With DFT (LDA), we obtain for the cubic GePb (110) surface [F$\bar{4}$3m] (slab thickness = 11.4 Å) (remark: doubtful) a work function of 4.4 eV.

With DFT-PBEsol, we obtain for the orthorhombic B$_{2}$CoNi (100) surface [Pmn2$_{1}$] (slab thickness = 5.9 Å) a work function of 5.3 eV.